{"formula": "AlN(10-10) with one NH2 on each surface Al atom and one H on each surface N atom", "case": "surface N atom (bonded to 3 H and Al; donating an H bond to Br, donating an H bond to N; 0.1 Å above the adsorbate-free surface's top heavy atom) beside reacted HBr (split into Br (with no bond to the surface) and H (on N)), coverage 1.08 per nm²", "xc": "r2SCAN+rVV10", "remark": "other products may be lower", "shortest N–H bond [Å]": 1.02, "longest N-H bond distance [Å]": 1.05, "N–Al bond length [Å]": 1.93, "H···acceptor distance of the hydrogen bond donated to N [Å]": 1.88, "H···acceptor distance of the hydrogen bond donated to Br [Å]": 2.21}